VCr2S4 (No. 12) | r2SCAN | elastic constant (C44) 65.8 GPa | elastic constant (C55) 58.9 GPa | elastic constant (C66) 61.1 GPa | elastic constant (C15) -14.1 GPa | elastic constant (C25) 6.1 GPa | elastic constant (C35) 9.3 GPa
CoMnGe4 (No. 87) | r2SCAN (remark: metallic, and in good metals electrons carry most of the heat) | bulk over shear modulus 1.66 | longitudinal sound speed 4.93 km/s | transverse sound speed 2.85 km/s | mean sound speed 3.16 km/s | Debye temperature 381 K | minimum lattice thermal conductivity 0.97 W/(m K)